Computed values

Task: estimate the PBEsol result for wurtzite CdS in P63mc (-1.5% uniaxial strain along [1-100], other dimensions held).
Answer: energy relative to the unstrained cell 1.877 meV/atom and uniaxial stress, positive in tension -1.298 GPa

Task: estimate the mBEEF result for AgGaHf in #187 (in the unit cell of HfPdGa).
Answer: density of states within about 0.2 eV of the Fermi level 0.514 states/eV per atom and mean Fermi velocity 4.852 10⁵ m/s

Q: What does MACE-MPA-0 (machine-learned potential) give for Al$_3$As$_4$Ga$_3$N$_2$ in #156 (in the unit cell of In$_3$Al$_3$N$_2$As$_4$) (remark: without LO-TO splitting)?
A: The highest zone-center phonon frequency is 610 cm-1.

Q: What does LDA give for As$_3$Nb$_3$PSb$_2$Ta$_3$ in #5 (at 2 GPa)?
A: The theoretical band gap is 0.00 eV.

Q: What does LDA give for PtAuCuZn in Pmmm?
A: The volume is 13.7 Å³/atom.

Task: estimate the HSE06 result for NaCl-type calcium selenide.
Answer: theoretical smallest direct gap 4.065 eV
When it is measured, the smallest direct gap is 4.9 eV (NaCl type, single crystal, 2 K, direct gap at X point).

Q: What does MACE-MPA-0 (machine-learned potential) give for CaIrGe2 in R-3m?
A: The bulk modulus is 72 GPa.

Task: estimate the PBEsol result for Ac$_2$Lu$_2$S$_5$Te in #38.
Answer: highest zone-centre vibration of the computed cell 330.9 cm⁻¹ and energy of mixing from AcLuS3 and AcLuTe3 in the Cmcm structure 58.03 meV/atom

Task: estimate the PBEsol+D3(BJ) result for Mg3HgSe4 in R-3m (remark: doubtful: it includes the strain energy of another functional's geometry).
Answer: formation energy -1.03 eV/atom

Q: What does GW (G0W0@r2SCAN) give for Mg$_2$O$_3$Zn in #139 (+2.4% uniaxial deformation along [110])?
A: The theoretical smallest direct gap is 5.677 eV.

Task: estimate the MS-PBEl result for Au$_4$SbSn in #123 (remark: doubtful: it includes the strain energy of another functional's geometry).
Answer: formation energy -0.06 eV/atom

Q: What does HSE06 give for Mg3Mn3Se4Te2 in P3m1 (remark: not the ground state)?
A: The lowest optical phonon at the zone centre (negative if imaginary) is 24.09 cm⁻¹.